Simulation summary

With r2SCAN+U, we obtain for ScMoO₄ [Pbcn] (calculated at 300 K) a 100 × F_cubic/F_harmonic at classical thermal displacements of 15, a 100 × τ_4ph⁻¹/τ_total⁻¹ for heat-carrying modes of 3 and a percentage of κ_lat carried by phonon coherences of 10.
With HSE06 + spin-orbit coupling, we obtain for holes in SrRh₂B₂ [Fddd] a Seebeck coefficient S at T = 600 K and doping concentration 1e+18 cm⁻³ of 14 μV/K, a Seebeck coefficient S at T = 600 K and doping concentration 1e+19 cm⁻³ of 14 μV/K, a Seebeck coefficient S at T = 600 K and doping concentration 1e+20 cm⁻³ of 16 μV/K and a Seebeck coefficient S at T = 600 K and doping concentration 1e+21 cm⁻³ of 34 μV/K.